First-principles data

A mercury-for-indium substitution (Hg_In) in InGa2 (No. 227) (1 out of 8) was studied in r2SCAN+rVV10 (remark: doubtful), where its density of states within about 0.4 eV of the Fermi level equals 0.416 states/eV per atom.
Within r2SCAN, the (010) surface of Ag3O4 (P21/c) (13.8 Å film) is found to have a mean distance to the nearest neighbour of 2.021 Å, a distance between the film's outermost nuclei of 12.44 Å and a shortest distance between two atoms of 1.987 Å.
The neutral yttrium vacancy (V_Y) (next to 8 Mg and 6 Y) in Mg2Y3Sc (No. 123) (54-site supercell, all Δμ = 0 relative to the elemental phases) was studied in WC (remark: doubtful: it includes the strain energy of another functional's geometry), where its formation energy equals 1.7 eV.
Within SevenNet-0 (machine-learned potential), Zn2ZrTi2SnO10 (No. 8) is found to have a bulk modulus of 147 GPa.
Within PET-OMat-S (machine-learned potential), the neutral gallium vacancy (V_Ga) (site 2 of 5) in Ga7AlSb8 (No. 25) (32-site supercell, all Δμ = 0 relative to the elemental phases) is found to have a formation energy of 2.0 eV.
Within rev-vdW-DF2, NbPd8 (I4/mmm) (remark: doubtful: it includes the strain energy of another functional's geometry) is found to have a formation energy of -0.3 eV per atom.
The neutral germanium vacancy (V_Ge) in Ba3Zn4Ge2 (No. 12) (27-site supercell, all Δμ = 0 relative to the elemental phases) was studied in HSE06 (remark: doubtful: it includes the strain energy of another functional's geometry), where its formation energy equals 1.9 eV.
Within r2SCAN, Rb2NaMgF6 (No. 225) is found to have a lattice constant a of 8.435 Å.
Within HSE06, SrHgSn (No. 186) is found to have a density of states within about 0.2 eV of the Fermi level of 0.073 states/eV per atom.
The neutral indium vacancy (V_In) (10-fold site) in Zr2In9 (No. 147) (in the indium-rich limit, using a cell of 33 atoms) was studied in HSE06 (remark: doubtful: it includes the strain energy of another functional's geometry), where its formation energy equals 0.2 eV.
Within rev-vdW-DF2, an ultrathin sheet of Li2H6PtO6 (No. 147) (1-layer) is found to have a calculated smallest direct gap of 2.928 eV.
PtNi3Al4 (No. 139) was studied in PET-OMat-S (machine-learned potential), where its elastic constant C44 equals 106.2 GPa, its Poisson's ratio (Hill average) equals 0.342, its longitudinal speed of sound in a polycrystal equals 5.554 km/s, its transverse speed of sound in a polycrystal equals 2.719 km/s and its elastic Debye temperature equals 389.2 K.